Simulation summary

Within GGA-PBEsol, Hf2PdNi3Al2 (P3m1) is found to have a lowest optical phonon at the zone centre (negative if imaginary) of 97.55 cm⁻¹.
MgZr3Pt2PdAl2 (Amm2) was studied in MACE-MPA-0 (machine-learned potential), where its lowest optical phonon at the zone centre (negative if imaginary) equals 81.99 cm⁻¹.
Rh4Pt5 (I4/mmm) was studied in GGA-PBEsol, where its lowest optical phonon at the zone centre (negative if imaginary) equals 112.3 cm⁻¹.
Within SevenNet-l3i5 (machine-learned potential), Ti2NbRu3 (P4/mmm) is found to have a lowest optical phonon at the zone centre (negative if imaginary) of 30.48 cm⁻¹.